crystal & space group & system & theory & remark & top optical phonon [cm⁻¹] \\
\hline
V$_2$Ni$_2$PtPd & Pmm2, orthorhombic & under biaxial strain of -1.5% in the (100) plane & r2SCAN meta-GGA & without LO-TO splitting & 288 \\
MgTlAsCl6 & P312 & - & r2SCAN meta-GGA & without LO-TO splitting & 303 \\
PdCu$_4$Sb & F-43m, cubic & at a pressure of 4 GPa & DFT (PBEsol) & without LO-TO splitting & 354 \\
PdNiIn$_2$ & Fm-3m, cubic & - & r2SCAN meta-GGA & without LO-TO splitting & 157 \\
MgHg$_2$Te$_3$ & Cmc2$_1$, orthorhombic & - & r²SCAN+D4 & without LO-TO splitting & 253 \\
NaMg2AlS4 & I-42m & +2.4% biaxial strain in the (100) plane, other dimensions held & DFT (PBEsol) & without LO-TO splitting & 418 \\
CoGaSn & F-43m, cubic & - & DFT (PBEsol) & without LO-TO splitting & 210 \\
MgCdHgS$_3$ & Cm, monoclinic & - & PET-OMAD-S (machine-learned potential) & without LO-TO splitting & 340 \\